Cs3InGe3Cl12 [No. 160] by r2SCAN → clamped-ion dielectric permittivity ε(∞) 3.63
Li2AgAs [No. 63] by r2SCAN → clamped-ion dielectric permittivity ε(∞) 16.08
NaTlBa2Te4 [No. 121] by r2SCAN → clamped-ion dielectric permittivity ε(∞) 8.38
BiInTe3 [R3m] by r2SCAN → clamped-ion dielectric permittivity ε(∞) 12.75